DFT results

1. GaAs: GaAs with 1 Te added and 3 As removed, in charge state −1, structure d52287: our DFT code (PBEsol) energy change from the start -0.52 eV
2. orthorhombic intermetallic HfPd(001) (#63): r2SCAN surface energy per unit area 1.96 J/m^2
3. SiO<sub>2</sub> with ATO topology at 230 K and 3.5 bar, pure Kr: VASP (rev-vdW-DF2) migration barrier through the crystal 0.266 RT, log10 of the Henry adsorption constant in mmol/(g bar) 2.03
4. cubic iron tantalum silicide Fe<sub>2</sub>TaSi (#225): r2SCAN maximum atomic magnetic moment μ<sub>max</sub> 1.34 μ_B, saturation magnetization 0.00 T, absolute spin polarisation at the Fermi level 0.0 %, E(lowest non-FM order) − E(FM) -92.7 meV per magnetic atom
5. rhombohedral lithium calcium oxide Li<sub>2</sub>Ca<sub>2</sub>O<sub>3</sub> (#166): PBE0 computed VBM–CBM gap 6.68 eV
6. K2BaTe2 (P-3m1), (01-12) surface: r2SCAN+rVV10 surface energy per unit area 0.32 J/m^2
7. hexagonal intermetallic BaPd<sub>2</sub> (#191): PBE formation energy -0.48 eV/atom
8. Ba3PbN (No. 221), (110)-oriented surface: r2SCAN+rVV10 surface energy per unit area 0.53 J/m^2
9. CaMgS2 (R-3m): HSE06 computed direct band gap 4.71 eV
10. hexagonal samarium rhodium germanide SmRh<sub>6</sub>Ge<sub>4</sub> (#187): r2SCAN crystallographic density D<sub>x</sub> 10.32 g/cm^3, signed distance to the hull of all other phases (positive above) -38 meV/atom, electronic density of states at the Fermi level N(E<sub>F</sub>) 0.35 per eV per atom
11. fluorite-type BaBr2 (Fm-3m): r2SCAN+U, at the ground state's structure Eu²⁺ 5d level depth below the CBM (est.) 1.29 eV
12. Ag on Pd(100), at 400 K and 100 ML/s: VASP (PBE) surface diffusion barrier on terraces 0.474 eV, step-edge descent barrier 0.469 eV, log10 of the number of islands per cm² 12.75, uncoated seed fraction at a nominal thickness of 1 ML 16.3 %, atoms exchanged into the seed 0.0 %